Crystal, Case, Functional, Remark, Molecular adsorption energy (negative if bound) [eV]
non-crystalline SiO2 with 4.1 surface OH groups per square nanometer, "RuO4 adsorbed on a full inhibitor layer of butanoic acid (bound by nPrCOOH + OH* → C4H7O2* + H2O; 3.4 per nm²), lateral cell area: 1.45 nm²", optB88-vdW//r2SCAN+rVV10, not checked against measurements; one patch of a glass that a learned potential made; the slab has a lower form, -0.60